First-principles data

zinc-blende GeSi [F-43m], Ir on Ge's site by DD-RSH-CAM (remark: not converged with the cell's size; unreliable, as a larger cell changes the relaxation energy greatly) => structural relaxation energy after a defect of charge -1 captures a hole 0.29 eV